DFT results

| crystal | symmetry | system | functional | remark | result |
|---|---|---|---|---|---|
| LaNiO₃ | Pm3̄m | - | r2SCAN+rVV10 | doubtful: it includes the strain energy of another functional's geometry | ΔE_f -2.56 eV atom⁻¹ |
| YMn3Al3GaO12 | R-3 | spins up-up-down | r²SCAN | - | magnetic moment per atom 0.20 μB/atom |
| Ni₃In | I4/mmm | - | r2SCAN+SOC | - | mean density of states in a window of roughly ±0.2 eV centred on E_F 1.325 states/eV per atom |
| CaPO₃ | R3̄ | - | PBEsol | - | lowest zone-center optical phonon frequency (negative if imaginary) -319.7 cm⁻¹; ε_∞ (isotropic average) 5.710; energy at which optical absorption first reaches 10 per micrometre 2.563 eV; reflectivity R(λ = 589 nm) 22.31 %; refractive index at a wavelength of 589 nm 2.790; 589 nm extinction coefficient 0.000 |
| Sr3Mg2P4 | C2/m | +1% biaxial strain in the (100) plane | HSE06 | - | calculated VBM–CBM gap 0.52 eV |
| NaFeP | P4/nmm | pressurized to 4.5 GPa | LDA | - | mean density of states in a window of roughly ±0.2 eV centred on E_F 0.416 states/eV per atom |
| In₄AlP₂As₃ | R3m | - | MACE-MPA-0 (machine-learned potential) | - | shear modulus (VRH average) 24.96 GPa; modulus of elasticity (Hill average) 66.14 GPa; C11 104.1 GPa; C12 46.77 GPa; C13 37.72 GPa; C33 113.6 GPa |
| Au₃In | Pmmn | - | BEEF-vdW | - | mean density of states in a window of roughly ±0.2 eV centred on E_F 0.338 states/eV per atom |